formula & symmetry & method & remark & result \\
\hline
CaAu5Al2 & Immm & r2SCAN & - & volume per atom 19.6 Å³ per atom \\
calcium magnesium rhodium oxide (Ca$_{2}$MgRhO$_{6}$) & C2/m, No. 12 & r2SCAN & - & energy separation to the next valence band of the same spin 0.14 eV \\
AlIMgO$_{6}$ & P-31c, No. 163 & r2SCAN & - & avg. Bader charge (Mg) 1.79 e; avg. Bader charge (Al) 2.59 e; avg. Bader charge (I) 3.69 e; avg. Bader charge (O) -1.35 e \\
Br$_{2}$CsRe$_{3}$S$_{4}$ & P2$_{1}$/c, No. 14 & r2SCAN+rVV10 & - & distance to the convex hull 0.0 meV atom⁻¹; atomisation energy per atom 4.96 eV atom⁻¹; mass density 6.21 g/cm3; energy of formation including the spin-orbit interaction -0.928 eV atom⁻¹ \\
intermetallic LaMg$_{5}$Ni$_{2}$ & Immm, No. 71 & r2SCAN & - & worst-axis ρ$_{0λ}$ 17.2 ×10⁻¹⁶ Ω m² \\
lanthanum iron boride (La$_{3}$Fe$_{7}$B$_{2}$) & R-3m, No. 166 & r2SCAN & - & magnetic moment per atom 0.00 Bohr magnetons per atom \\
BaPdAu & P-6m2 & r2SCAN & - & interband part of Im ε(ω) at a photon energy of 3 eV 9.9; interband part of Im ε(ω) at a photon energy of 5 eV 4.7 \\
La4CuZn3 & P4/mmm & r2SCAN & - & CIE 1976 lightness 82; CIELAB red-green coordinate a* -3; b* -1; C*$_{ab}$ 4 \\
cesium manganese titanium bromide (CsMnTiBr$_{6}$) & C2, No. 5 & r2SCAN+U+rVV10 & - & main component V$_{zz}$ of the EFG tensor at Cs -6.32 ×10²¹ V/m²; asymmetry parameter of the electric field gradient at Cs 0.02; Cs quadrupolar coupling constant C$_{Q}$ (absolute value) 0.524 MHz; max. NQR freq. (Cs) 0.112 MHz; main component V$_{zz}$ of the EFG tensor at Mn -0.32 ×10²¹ V/m²; asymmetry parameter of the electric field gradient at Mn 0.92 \\
lithium silver platinum fluoride (LiAgPtF$_{6}$) & P-31c, No. 163 & HSE06 & - & calculated electronic band gap 3.55 eV \\
C$_{2}$NNb$_{4}$Sn & P-6m2, No. 187 & r2SCAN & - & N quadrupolar coupling constant C$_{Q}$ (absolute value) 0.248 MHz; max. NQR freq. (N) 0.186 MHz \\
cobalt platinum silicide (CoPtSi$_{4}$) & R-3m, No. 166 & r2SCAN & - & nearest-neighbour bond length d(Co–Si) 2.26 Å; nearest-neighbour bond length d(Pt–Si) 2.45 Å \\
Al$_{3}$IrNiRhZr$_{3}$ & P-6, No. 174 & r2SCAN & - & CIE 1976 lightness 81; CIELAB red-green coordinate a* -5; b* 5; C*$_{ab}$ 7 \\
ScPSe & P4/nmm & r2SCAN & - & electronic density of states at the Fermi level N(E$_{F}$) 0.29 per eV per atom \\
Li4Tb3ErTe8 & R-3m, no. 166 & r2SCAN+rVV10 & - & E$_{form}$ -1.52 eV atom⁻¹ \\
Y4InS2 & Cmcm & r2SCAN+rVV10 & - & orbital-resolved DOS at E$_{F}$ for Y 4d (eV⁻¹ per Y atom) 0.89; orbital-resolved DOS at E$_{F}$ for In 5s (eV⁻¹ per In atom) 0.011; orbital-resolved DOS at E$_{F}$ for In 5p (eV⁻¹ per In atom) 0.20; orbital-resolved DOS at E$_{F}$ for S 3p (eV⁻¹ per S atom) 0.055 \\
K2CeNpN4 & P2/m & r2SCAN & - & number of 3p electrons per potassium atom in filled states 6.0; DOS-weighted average of E − E$_{VBM}$ over occupied K 3p states -14.37 eV; number of 5d electrons per cerium atom in filled states 1.7; DOS-weighted average of E − E$_{VBM}$ over occupied Ce 5d states -2.49 eV; number of 4f electrons per cerium atom in filled states 1.0; DOS-weighted average of E − E$_{VBM}$ over occupied Ce 4f states -1.16 eV \\
Cr$_{3}$O$_{16}$P$_{4}$Sb & Pm, No. 6 & r2SCAN+U & - & avg. Bader charge (Cr) 1.98 e; avg. Bader charge (Sb) 2.15 e; avg. Bader charge (P) 3.86 e; avg. Bader charge (O) -1.47 e \\
intermetallic LaEuAu$_{2}$ & P2$_{1}$/m, No. 11 & r2SCAN & - & number of 4f electrons per europium atom in filled states 6.9; occupied Eu 4f band centre relative to E$_{F}$ -0.42 eV; number of 5d electrons per gold atom in filled states 9.6; occupied Au 5d band centre relative to E$_{F}$ -4.96 eV \\
intermetallic CdBi$_{2}$ & Pnnm, No. 58 & r2SCAN+rVV10 & elastically unstable & mass density 9.63 g/cm3 \\
La2CuAlSe5 & Cmc21 & r2SCAN & - & avg. Bader charge (La) 1.83 e; avg. Bader charge (Cu) 0.32 e; avg. Bader charge (Al) 2.21 e; avg. Bader charge (Se) -1.24 e \\
intermetallic Hf$_{12}$Al$_{3}$Sn & P4/mmm, No. 123 & r2SCAN & - & number of 5d electrons per hafnium atom in filled states 3.1; occupied Hf 5d band centre relative to E$_{F}$ -1.73 eV; number of 3p electrons per aluminum atom in filled states 2.4; occupied Al 3p band centre relative to E$_{F}$ -2.64 eV; number of 5s electrons per tin atom in filled states 1.2; occupied Sn 5s band centre relative to E$_{F}$ -8.45 eV \\
As$_{2}$Ba$_{2}$Mn$_{2}$O & C2/m, No. 12 & r2SCAN & - & hole effective mass along the b axis 0.26 m_e; effective hole mass parallel to a 3.3 m_e; hole effective mass perpendicular to the ab plane 7.2 m_e \\
Li$_{2}$NaS$_{6}$Sb$_{3}$ & C2/m, No. 12 & r2SCAN & - & main component V$_{zz}$ of the EFG tensor at Na 0.86 ×10²¹ V/m²; asymmetry parameter of the electric field gradient at Na 0.28; Na quadrupolar coupling constant C$_{Q}$ (absolute value) 2.16 MHz; max. NQR freq. (Na) 1.09 MHz; main component V$_{zz}$ of the EFG tensor at Li -0.07 ×10²¹ V/m²; asymmetry parameter of the electric field gradient at Li 0.68 \\
intermetallic Nb$_{2}$Pd$_{3}$Cu & P4/mmm, No. 123 & r2SCAN & - & plasma frequency 5.20 eV; v$_{F}$,rms 4.67 ×10⁵ m/s; ρ$_{0λ}$ product 9.45 ×10⁻¹⁶ Ω m²; minimum plasma energy ħω_p 4.81 eV; max. plasma freq. 5.38 eV; product of resistivity and electron mean free path along the most favourable axis 8.75 ×10⁻¹⁶ Ω m² \\
cobalt rhodium germanide (CoRhGe) & P4/nmm, No. 129 & r2SCAN & - & E$_{form}$ -0.27 eV atom⁻¹ \\
Sr6Sb3P & P21/c & r2SCAN+rVV10 & - & m$_{h}$ at 7° to [001] 1.2 m_e; hole effective mass along the b axis 2.9 m_e; hole mass 7° off the bc-plane normal 4.3 m_e \\
intermetallic Fe$_{3}$Ni & P4/mmm, No. 123 & r2SCAN & - & avg. Bader charge (Fe) 0.11 e; avg. Bader charge (Ni) -0.34 e \\
hafnium iron boride (HfFeB$_{4}$) & Cmmm, No. 65 & r2SCAN & - & N(E$_{F}$) including spin-orbit coupling 0.22 per eV per atom; cohesive energy with SOC 6.50 eV atom⁻¹ \\
intermetallic Y$_{2}$FeSn$_{2}$ & C2/m, No. 12 & r2SCAN & - & nearest-neighbour bond length d(Fe–Sn) 2.59 Å; nearest-neighbour bond length d(Y–Sn) 3.11 Å \\
Nb$_{3}$O$_{24}$P$_{6}$Y & R3, No. 146 & HSE06 & - & calculated electronic band gap 4.60 eV \\
tantalum niobium antimonide (Ta$_{3}$Nb$_{3}$Sb$_{2}$) & Pmm2, No. 25 & r2SCAN & - & worst-axis ρ$_{0λ}$ 33.1 ×10⁻¹⁶ Ω m² \\